Computed values

MgZn2-type CsNa₂, r²SCAN geometry | r2SCAN + spin-orbit coupling | mean Fermi velocity v_F 5.54 ×10⁵ m/s
Pca2₁ ZrO₂ with 6.25% In on cation sites, compensated by vacancies on 1.56% of O sites, (001) film, in-plane biaxial strain 0%, a single quasi-random Zr₃₀In₂O₆₃ configuration | LDA (remark: not checked against measurements) | mean strain-clamped static permittivity, electronic plus ionic 24.3 | low-frequency dielectric constant along the growth direction at constant strain 26.3 | orientationally averaged ε_∞ 5.44 | clamped static relative permittivity along a (long axis) 20.8 | static relative permittivity ε_r along the b axis at constant strain 25.7 | polar-axis (c) static dielectric constant, strain-clamped 26.3
gas-phase reaction ScF3 + H2O → ScF2(OH) + HF | ωB97M-V//PBE0-D3(BJ) (remark: not checked against measurements) | molar enthalpy of reaction, Δ_rH_m, at 298 K 50.4 kJ/mol | Gibbs free energy of reaction at 298 K and 1 bar 48 kJ/mol | Gibbs free energy of reaction at 500 K and 1 bar 45 kJ/mol | Gibbs free energy of reaction at 700 K and 1 bar 42 kJ/mol
β-Si₃N₄, substitutional antimony on the nitrogen site, on N bonded to 3 Si at 1.74 Å on average, magnetization 1 μB per cell at charge +1 and 0 μB per cell at charge 0 | DD-r2SCAN (remark: it has rearranged away from the named sites; one charge is never the lowest (negative U); such values missed their lab check) | E_em for electron capture at q = +1 (vertical, if radiative) 3.28 eV | vertical defect-to-conduction-band transition energy, initial charge 0 5.82 eV | vertical photoluminescence energy for hole capture at charge 0 1.13 eV | E_abs for hole photoemission to the valence band from q = +1 (vertical) 3.67 eV